Compound & Symmetry & Theory & Cohesive energy with spin-orbit coupling [eV/atom] \\
\hline
scheelite-type CaWO$_4$ & - & r²SCAN & 6.37 \\
Zn2WO4 & C2/c & r²SCAN & 4.88 \\